Simulation summary

According to AM05, Hg substituting for Ga in Li8Rh4AlGa3 in P-43m (1 in 6) (remark: doubtful: it includes the strain energy of another functional's geometry) has a substitution energy of 0.94 eV.

At the r²SCAN+rVV10 level, Li2ZrCoCu2Al3 in Amm2 shows a formation energy of -0.19 eV/atom.

According to HSE, the BaAgBiSe3(010) surface in P21/m (slab thickness = 8.5 Å) has a computed smallest direct gap of 2.117 eV.

At the HSE level, Si substituting for Al in YGaAl2 in P4/mmm (1 in 16) shows a density of states within about 0.4 eV of the Fermi level of 0.303 states/eV per atom.